compound  space group  system  theory  remark  result
α-gallium nitride  -  gallium-vacancy-assisted migration of gallium-site magnesium, path: the lowest for long-range travel within one plane, charge -4  r2SCAN meta-GGA  the pair may not be bound; a rival form or path lies close; not checked against measurements  migration volume ΔVm = ∂Em/∂P -2.4 Å³; ∂Em/∂ε_biax in the (001) plane, tensile strain positive 55 meV/%; smallest signed change in migration barrier per unit tensile strain over all orientations, uniaxial stress along [100] -52 meV/%; (∂Em/∂ε)_max over orientations, uniaxial stress along [100], tension positive 122 meV/%
Ta  Im-3m  Al migration by the vacancy mechanism, path: the lowest for long-range travel, on Ta's site, paired with a vacancy of Ta  RPBE  a rival form or path lies close; the same calculation in PBEsol missed its lab check  migration volume ΔVm = ∂Em/∂P 0.6 Å³; rate of change of the diffusion barrier with equibiaxial tensile strain in the (110) plane, lowest value over orientations -42 meV/%; biaxial strain sensitivity of the activation energy for migration, (110) plane, tension positive, signed maximum over orientations 30 meV/%; smallest signed change in migration barrier per unit tensile strain over all orientations, uniaxial stress along [100] -2 meV/%; (∂Em/∂ε)_max over orientations, uniaxial stress along [100], tension positive -1 meV/%
wurtzite aluminum nitride  -  Sbᵢ diffusion, path: the lowest for long-range travel within one plane, charge -1  GGA-PBEsol  depends on the cell's size; a rival form or path lies close; not checked against measurements  migration volume ΔVm = ∂Em/∂P 2.6 Å³; ∂Em/∂ε_biax in the (001) plane, tensile strain positive 222 meV/%; smallest signed change in migration barrier per unit tensile strain over all orientations, uniaxial stress along [100] 73 meV/%; (∂Em/∂ε)_max over orientations, uniaxial stress along [100], tension positive 88 meV/%